Simulation summary

Crystal	Symmetry	Case	Functional	Remark	Result
loss of NH2 from GeF2(NH2)2 to give GeF2(NH2) in the gas phase	-	-	r2SCAN-D4//ωB97X-D3(BJ)	not checked against measurements	D_0 3.51 eV
amorphous InGaZnO4	-	O atom (bonded to 2 In and 2 Zn; 3.97 Å from the defect) at interstitial H (charge +1; as a hydroxyl; nearest metals Zn at 2.3 Å, Zn at 2.3 Å, Zn at 2.5 Å, In at 2.6 Å and Ga at 2.9 Å)	DFT-r2SCAN	such values missed their lab check; a learned potential made the glass	¹⁷O quadrupolar coupling constant C_Q 3.04 MHz; quadrupolar asymmetry parameter η_Q 0.77
SiH3Cl adsorbate on a NiSi(111) slab with Ni/Si termination and 1.9 preadsorbed C5H5 per nm²	-	1.54 nm² cell	rev-vdW-DF2	an adsorbed state may be short-lived	max. Si-H bond length (adsorbate) 1.50 Å; Si–Cl bond length in the adsorbate 2.10 Å
Al-terminated γ-TiAl(110) with one Ti atom replaced by Mg at a depth of 4.2 Å	-	indices of the four-atom cell	r2SCAN+rVV10 on rescaled rev-vdW-DF2 geometries	the same calculation in rev-vdW-DF2 missed its lab check on pure metals; the slab may have a lower magnetic state	ΔE_sub (Mg from Mg(s), Ti to Ti(s)) 0.89 eV
adsorbate-free AlN(10-10)	-	etch step *AlCl2 + Cl2(g) → *AlCl2-Cl + Cl (on 1 Al and 1 N) (Cl2 splitting its Cl-Cl bond; once the site has reacted with 2 Cl2), 0.93 nm² cell	rev-vdW-DF2//r2SCAN+rVV10	not checked against measurements; a barrierless path may exist; a higher saddle may lie on the way; a lower path may exist; the saddle covers only a later part of the step	activation barrier relative to the initial state 0.09 eV; transition state energy with respect to the separated reactants -2.95 eV
bixbyite In2O3	Ia-3	In-site Si adjacent to O-site N (Si_In–N_O), charge +1, spin 1/2, on the In site with 6 O at a mean 2.19 Å, about C1 symmetry, nucleus: N with 3 In at 2.08 to 2.14 Å, part of the defect and with the most spin	r2SCAN on HSE06 geometries	this charge is never the stable one; in a test radical the isotropic part was over 25% off the all-electron value	¹⁴N isotropic hyperfine coupling constant 58.7 MHz; ¹⁴N dipolar HFCC A_dip (A∥ = A_iso + 2A_dip) 40.4 MHz
aqueous-phase reaction between CH3C(O)OOH and GeH(GeH3)(SiH3)2 forming CH3COOH and GeH(GeH3)(SiH3)(OSiH3)	-	undissociated molecules at 1 mol/L in pure water, no explicit solvent	DLPNO-CCSD(T)/CBS//B3LYP-D4 plus ωB97M-V/SMD solvation	checked against only a few measurements	Δ_rG(25 °C) -418.6 kJ mol⁻¹
gaseous i-C3F7	-	name: heptafluoroisopropyl radical	ωB97X-D3(BJ)	-	minimum Hirshfeld charge on a single F atom -0.07 e; highest q_Hirshfeld among the F atoms -0.02 e; minimum Hirshfeld charge on a single C atom 0.02 e; highest q_Hirshfeld among the C atoms 0.20 e; lowest Hirshfeld spin population on a single F atom 0.01; maximum Hirshfeld spin population on a single F atom 0.14
MoBr* dissociation to Mo* and Br* on the Si-terminated Mo5Si3(110) surface	-	-	rev-vdW-DF2	the barrier may be too low, as DFT didn't follow the whole path	Mo–Br distance in the transition state, breaking bond 3.49 Å; imaginary frequency of the transition state (magnitude, rigid slab) 28 cm^-1; net Bader charge of the adsorbate at the transition state -0.48 e; ZPE(TS) − ZPE(reactant state) -0.01 eV
clean Si(001)-(2×1)	-	reaction Si3H8(g) → SiH(SiH3)2* + H* (dissociative adsorption; SiH(SiH3)2 goes to the Ge atom and H to the Si atom) at neighbouring atoms of two dimers in one row (bare Si and bare Ge), 2.36 nm² cell	HSE06-D3(BJ)//r2SCAN+rVV10	r2SCAN+rVV10 missed its lab check on barriers; a state with two lone dangling bonds may have a lower, spin-polarized form	transition-state energy relative to the adsorbed state 0.57 eV; E_TS relative to separated reactants -0.45 eV; reverse barrier 1.88 eV; max(E_j − E_i) over all states i and later states j of the reaction path 0.57 eV
LiNbO3	R3c	LiNbO3-type structure, in tension along [10-1-1], other stresses relaxed	DFT-PBEsol	-	tensile stress (true) at 12.5% extension 6.75 GPa
amorphous In-Ga-Zn-O (In:Ga:Zn = 2:2:1)	-	O atom (bonded to 2 Ga and 1 Zn at 1.84 to 1.95 Å), defect-free, quenched sample 7	DFT-r2SCAN	such values missed their lab check; a learned potential made the glass	¹⁷O quadrupolar coupling constant C_Q 5.99 MHz; quadrupolar asymmetry parameter η_Q 0.43